Computed values

Formula; Case; Theory; Remark; ΔE of reaction with adsorbates at infinite separation [eV]
scission of surface-bound CH2CO into surface-bound CH2 and CO on Ir(111); -; optB88-vdW//rev-vdW-DF2; not checked against measurements; -0.85
protonation of adsorbed acac by HCOOH* to form Hacac* and HCOO* on Ru(0001); Hacac: acetylacetone (enol), acac: acetylacetonate; RPBE//rev-vdW-DF2; not checked against measurements; -0.38
*CH3CH(CH3)NC(CH3)NC(CH2)CH3 → *CH3CH(CH3)NC(CH3)NC(CH2)CH2 + *H over Cu(111); -; RPBE//rev-vdW-DF2; not checked against measurements; 0.55
TaBr5(ads) → TaBr4(ads) + Br(ads) on Si-terminated TaSi2(10-12); -; RPBE//rev-vdW-DF2; this method puts whole depositions too far uphill; -0.85
surface reaction CHC* + O* ⟶ C2* + OH* on the Mo(111) slab; -; rev-vdW-DF2; not checked against measurements; 0.32
formation of cyclo[CH(SiCl2)CHCHCHCH]* and Cl* from cyclo[CH(SiCl3)CHCHCHCH]* on the NiSi(111) facet with Ni/Si termination; -; RPBE//rev-vdW-DF2; not checked against measurements; -0.65
reaction IrCl(CO)3* + Si* → Ir(CO)3* + SiCl* on Si-terminated IrSi(011) (axes b < a < c); -; RPBE//rev-vdW-DF2; this method puts whole depositions too far uphill; -0.63
the reaction CNH* → CN* + H* on Si-terminated ZrSi2(021) (axes c < a < b); -; optB88-vdW//rev-vdW-DF2; not checked against measurements; -0.52